First-principles data

* Cu3Ga8Ge4 (space group C2, No. 5): HSE06 hybrid DFT calculated band gap 0.00 eV
* CaPb4S5 (space group Immm), (001) surface, 10.4 Å film: HSEsol calculated band gap 1.16 eV
* Cr4Al, (110) film, about 9 Å thick ({310} on the underlying cubic axes): HSE06 hybrid DFT calculated band gap 0.00 eV
* AgInSTe (space group Cc): r2SCAN meta-GGA calculated band gap 0.63 eV
* VAlO3 (space group P21/m), (001) surface, 14.0 Å film: HSE06 hybrid DFT (remark: not the ground state) calculated band gap 2.93 eV
* AlBN2 (space group R3m), (11-20) surface, 8.5 Å film: sX-LDA calculated band gap 3.42 eV
* Hf2Zr2NbN5(010) surface (space group Imm2, No. 44), t_film = 4.5 Å: HSE06 hybrid DFT calculated band gap 0.00 eV
* HfZr2(10-10) surface (space group P6/mmm, No. 191), t_film = 17.1 Å: HSE06 hybrid DFT calculated band gap 0.00 eV; vs expt.: bulk HfZr2 (phase not stated): band gap 0 eV (a metal, no gap)
* Ti2Se3(10-11) surface (space group R-3c, No. 167), t_film = 5.2 Å: HSE06 hybrid DFT calculated band gap 0.74 eV
* AgCu2Al2 (space group P4/mbm, No. 127): HSE06 hybrid DFT calculated band gap 0.00 eV
* B2PSb(11-20) surface (space group R3m, No. 160), t_film = 5.2 Å: DFT-LDA calculated band gap 0.00 eV
* Zr2Ru3NiGe3 (space group Amm2, No. 38): LAK calculated band gap 0.00 eV
* La5Ag3 (space group P4/mmm), (110) surface, 5.3 Å film: vdW-DF2 calculated band gap 0.00 eV
* ordered Hf0.5Zr0.5S2 (space group P2/m, No. 10): rev-vdW-DF2 calculated band gap 0.74 eV
* Ni2Cu (space group I41/amd), (001) surface, 5.2 Å film: HISS calculated band gap 0.00 eV
* Bi2SeO6 (space group Ccce, No. 68): HISS+SOC calculated band gap 3.55 eV
* Pb3SeTe2(100) surface (space group Pmmn, No. 59), t_film = 4.5 Å: HSE06 hybrid DFT calculated band gap 1.61 eV
* MnFeCoNi(100) surface (space group I-4m2, No. 119), t_film = 6.9 Å: HSE06 hybrid DFT calculated band gap 0.00 eV
* ZrS2(100) surface (space group P21/m, No. 11), t_film = 19.2 Å: HSE06 hybrid DFT calculated band gap 1.97 eV; vs expt.: bulk ZrS2 (P-3m1): band gap 1.82 eV
* Ca3SeC3(11-20) surface (space group P-6m2, No. 187), t_film = 8.1 Å: DFT (PBEsol) calculated band gap 0.88 eV
* RuAs3(001) surface (space group P-1, No. 2), t_film = 19.3 Å: N12-SX calculated band gap 0.00 eV
* SmRu2Ge2 (space group I4/mmm, No. 139): PBEsol+DMFT (remark: 4f levels left out) calculated band gap 0.00 eV
* RbCl2F(110) surface (space group P4/mmm, No. 123), t_film = 11.2 Å: r2SCAN meta-GGA calculated band gap 2.77 eV
* Sn2Si3GeSe12 (space group P1, No. 1): M06-SX calculated band gap 2.52 eV
* Pt2PdB (space group Cmcm, No. 63): TM calculated band gap 0.00 eV
* Sc3Al5Ir4Co2Ni2 (space group Pm, No. 6): HSE06 hybrid DFT calculated band gap 0.00 eV
* lisiguangite (CuPtBiS3), (001)-oriented surface, t_film = 6.2 Å: HSE06 hybrid DFT calculated band gap 1.45 eV
* RuInO4, (001)-oriented film, ~8 Å thick, indexed on the ordered crystal's axes: HSE06 hybrid DFT (remark: not the ground state; doubtful) calculated band gap 1.61 eV
* ordered BeSe0.5Te0.5(110) surface (space group I-42d, No. 122), t_film = 5.7 Å: GLLB-SC calculated band gap 2.73 eV
* V5Ir4Pt(110) surface (space group P4/mmm, No. 123), t_film = 7.7 Å: HSE06 hybrid DFT calculated band gap 0.00 eV
* Ni2CuAl(110) surface (space group Pmmm, No. 47), t_film = 6.2 Å: optPBE-vdW calculated band gap 0.00 eV
* BaInSb(100) surface (space group Pnma, No. 62), t_film = 8.2 Å: DFT (PBEsol) calculated band gap 0.00 eV